Computed values

We ran r2SCAN on substitutional P on the C site at the Si core of the vacancy Frank partial in silicon carbide (SiC) (#186) (4H polytype, Burgers vector 1/4[0001], line along ⟨11-20⟩, fault plane (0001), lowest core structure found, one defect per 12.3 Å of line) and found that its shortest interatomic distance from P in the bulk crystal (charge state +1) is 2.15 Å and its Löwdin atomic charge on P in the bulk (q = +1) is -0.11 e.